Calculations on Cl adatom on Ru(0001) already carrying 11.8 O atoms/nm² (surface cell area 1.02 nm²) with RPBE//rev-vdW-DF2 (remark: the same calculation in rev-vdW-DF2 missed its lab check on clean surfaces) yield a ΔE_ads (negative for stable adsorption) of -2.29 eV and an adsorption energy difference from the bare surface (positive if weaker) of 1.10 eV.
With RPBE-D3//r2SCAN+rVV10, we obtain for acetone adsorbed on bare anatase TiO2(101) (coverage 0.86 per nm², intact) a binding energy to the surface (negative if bound) of -0.86 eV.
Calculations on SiH(NMe2)3 adsorbed on hydroxylated monoclinic HfO2(-111), with 2.3 terminal OH and 2.3 bridging OH per nm² (molecular adsorbate, areal density 0.76 nm⁻²) with rev-vdW-DF2//r2SCAN+rVV10 (remark: not checked against measurements) yield a binding energy to the surface (negative if bound) of -1.04 eV.
Calculations on SiI2 adsorbed on Si-terminated TiSi(210) (axes b < c < a) with RPBE//rev-vdW-DF2 (remark: the same calculation in rev-vdW-DF2 missed its lab check; a bond is so stretched that an adsorbate may be little more than its pieces) yield a ΔE_ads (negative for stable adsorption) of -1.73 eV and a formation energy E_f with respect to gaseous HI, SiH4 and H2 of -1.76 eV.
Calculations on CH4 adsorbed on hydroxylated α-cristobalite SiO2(101) with 4.9 single Si–OH groups per nm² (molecular adsorbate, areal density 0.61 nm⁻²) with ωB97M-V//r2SCAN+rVV10 (remark: the same calculation in r2SCAN+rVV10 missed its lab check) yield a binding energy to the surface (negative if bound) of -0.17 eV.
With HSE06-D3//r2SCAN+rVV10, we obtain for Hf(NMe2)4 adsorbed on Ge(100)-(2×1), with one H on each dimer atom (coverage 0.78 per nm², intact) (remark: not checked against measurements) a binding energy to the surface (negative if bound) of -0.85 eV.
Calculations on PCl3 adsorbed on TiN(111), with a full layer of NH in the places of the next N (coverage 1.08 per nm², intact) with rev-vdW-DF2 (remark: not checked against measurements; an idealized termination) yield a binding energy to the surface (negative if bound) of -0.37 eV.
With vdW-DF2, we obtain for NF3 adsorbed on the clean NiAl(110) surface (molecular adsorbate, areal density 1.08 nm⁻²) (remark: the same calculation in r2SCAN+rVV10 missed its lab check; at best metastable, as a reacted form is lower in r2SCAN+rVV10) a binding energy to the surface (negative if bound) of -0.14 eV.
Calculations on O adatom on amorphous Al2O3 with 7.2 OH/nm² (coverage of 0.90 × 10¹⁴ cm⁻²) with rev-vdW-DF2//r2SCAN+rVV10 (remark: not checked against measurements; one small patch, and a learned potential made the glass; the surface is metastable, as it has a lower form; at best metastable, as a reacted form is lower in r2SCAN+rVV10; a bond of the surface opens) yield a binding energy to the surface (negative if bound) of -2.16 eV and a ΔE_ads relative to ½ O2(g) of 0.92 eV.
Calculations on BF3 on the Si(100)-(2×1):F surface, one F on every dimer atom (molecular adsorbate, areal density 0.85 nm⁻²) with r2SCAN+rVV10 (remark: not checked against measurements) yield a binding energy to the surface (negative if bound) of -0.43 eV.
Calculations on CH3 on the Si-terminated C49-TiSi2(021) surface (a < c < b) with r2SCAN+rVV10//rev-vdW-DF2 (remark: the same calculation in rev-vdW-DF2 missed its lab check) yield a ΔE_ads (negative for stable adsorption) of -2.68 eV and a reaction energy of formation from gaseous CH4 and gaseous H2 of -0.33 eV.
Calculations on NH3 adsorbed on unsupported graphene (molecular adsorbate, areal density 0.77 nm⁻²) with r2SCAN+rVV10 yield a binding energy to the surface (negative if bound) of -0.14 eV.
With vdW-DF2, we obtain for Zn(iPr)2 adsorbed on bare Cu(111) (molecular adsorbate, areal density 0.67 nm⁻²) (remark: the same calculation in r2SCAN+rVV10 missed its lab check; at best metastable, as a reacted form is lower in r2SCAN+rVV10) a binding energy to the surface (negative if bound) of -0.53 eV.
Calculations on Al(CH3CH(CH2)CH3)Cl2 fragment on the aluminum/Ir-terminated IrAl(110) surface with rev-vdW-DF2 (remark: this method missed its lab check) yield a ΔE_ads (negative for stable adsorption) of -2.16 eV and a formation energy referenced to solid Al and gas-phase CH4, HCl and H2 of -1.78 eV.
Calculations on GaMe3 adsorbed on bare Al(111) (coverage 0.91 per nm², intact) with vdW-DF2 (remark: the same calculation in r2SCAN+rVV10 missed its lab check; at best metastable, as a reacted form is lower in r2SCAN+rVV10) yield a binding energy to the surface (negative if bound) of -0.47 eV.
Calculations on adsorbed CH3CCH on Al/Co-terminated CoAl(110) with optB88-vdW//rev-vdW-DF2 (remark: the same calculation in rev-vdW-DF2 missed its lab check) yield a ΔE_ads (negative for stable adsorption) of -2.78 eV and a reaction energy of formation from gaseous CH4 and gaseous H2 of 1.99 eV.
With HSE06-D3//r2SCAN+rVV10, we obtain for BuSH adsorbed on β-Si3N4(0001) with 6.0 NH2 and 6.0 NH per nm² (molecular adsorbate, areal density 0.67 nm⁻²) (remark: not checked against measurements) a binding energy to the surface (negative if bound) of -0.56 eV.
With rev-vdW-DF2, we obtain for adsorbed SiH2F2 on Ir(211) (remark: this method missed its lab check; some starts fell apart, so it may be short-lived) a ΔE_ads (negative for stable adsorption) of -0.31 eV and a formation energy E_f with respect to gaseous HF, SiH4 and H2 of -2.79 eV.
Calculations on TiCl4 adsorbed on GaN(10-10) with one NH2 on each top Ga and one H on each top N (molecular adsorbate, areal density 1.01 nm⁻²) with RPBE-D3//r2SCAN+rVV10 (remark: not checked against measurements) yield a binding energy to the surface (negative if bound) of -1.79 eV.
Calculations on pyrrole adsorbed on bare Co(0001) (molecular adsorbate, areal density 1.19 nm⁻²) with vdW-DF2 (remark: the same calculation in r2SCAN+rVV10 missed its lab check) yield a binding energy to the surface (negative if bound) of -0.52 eV.
Calculations on acetylacetone (enol) adsorbed on hydroxylated monoclinic ZrO2(-111), with 4.5 bridging OH per nm² (molecular adsorbate, areal density 0.75 nm⁻²) with r2SCAN+rVV10 (remark: not checked against measurements; at best metastable, as a reacted form is lower in r2SCAN+rVV10; a bond of the surface opens) yield a binding energy to the surface (negative if bound) of -1.29 eV.
Calculations on SiPh(OMe)3 adsorbed on bare Mo(110) (molecular adsorbate, areal density 0.65 nm⁻²) with rev-vdW-DF2 (remark: the same calculation in r2SCAN+rVV10 missed its lab check) yield a binding energy to the surface (negative if bound) of -4.17 eV.
Calculations on Ti(NMe2)4 adsorbed on hydroxylated hexagonal La2O3(0001), with 10.0 OH per nm² (molecular adsorbate, areal density 0.83 nm⁻²) with r2SCAN+rVV10 in VASP (remark: not checked against measurements; one of several forms of this termination; the surface is metastable, as it has a lower form) yield a binding energy to the surface (negative if bound) of -1.28 eV.
Calculations on NH3 adsorbed on Rh(111) precovered with 9.9 O per nm² (1.01 nm² cell) with r2SCAN+rVV10//rev-vdW-DF2 (remark: the same calculation in rev-vdW-DF2 missed its lab check on clean surfaces; the layer rearranges into a higher form than its reference, and a lower one may exist; the search may have missed a lower arrangement of the layer; the slab's lower magnetic state isn't used) yield a ΔE_ads (negative for stable adsorption) of -1.38 eV and an adsorption energy difference from the bare surface (positive if weaker) of -0.13 eV.